HSE gives substitutional Sn next to substitutional O (SnC–OC) in diamond (C) (charge +1, spin 1/2, about Cs symmetry, nucleus: C with 3 C at 1.49 to 1.51 Å, with the most spin) a principal ¹³C hyperfine coupling constant of smallest magnitude of 54.3 MHz, an intermediate-magnitude principal value of the ¹³C hyperfine tensor of 55.1 MHz, a principal ¹³C hyperfine coupling constant of largest magnitude of 274 MHz and a core contribution to A_iso(¹³C) of -87.5 MHz.